First-principles data

crystal  case  functional  remark  log10 of the rate constant of the reaction from the adsorbed state in s⁻¹ (250 °C)
amorphous SiO2 with 4.1 OH/nm²  reaction O-H* + Ge2H6 → O-GeH3* + GeH4, 1.45 nm² surface unit cell, gas-phase pressure of 10 Pa  transition-state theory on HSE06-D3(BJ)//r2SCAN+rVV10  r2SCAN+rVV10 missed its lab check on sticking probabilities; one patch of a glass that a learned potential made; the slab has a lower form; with estimated vibrations  -8.8